DFT results

Task: estimate the PBEsol+D3(BJ) result for Ba2C3 (Pnnm).
Answer: electron effective mass 0.92 m0

Task: estimate the mBJ result for Al₂BPAs₂ (P3m1).
Answer: electron effective mass 0.22 m0

Task: estimate the MS-PBEl result for HfSiC₂ (P6₃mc).
Answer: electron effective mass 0.34 m0

Task: estimate the r2SCAN result for CsNa₂CuO₂ (I4/mmm).
Answer: electron effective mass 0.54 m0